First-principles data

With PBEsol+DMFT at 600 K with a fixed double counting, paramagnetic, we obtain for B2 Co1 Ta2 [#71] a paramagnet's gap by DMFT of 0.0 eV, a mass enhancement by DMFT of 1.19, an electronic heat capacity coefficient γ by DMFT, per formula unit of 7.7 mJ/(mol K²), a largest instantaneous local moment along one axis by DMFT of 1.47 μB and a paramagnet's largest lasting local moment along one axis by DMFT of 0.16 μB. Calculations on Co8 Hf1 Mn1 Ti2 [#160] with r2SCAN yield a formation energy of -0.2 eV/atom.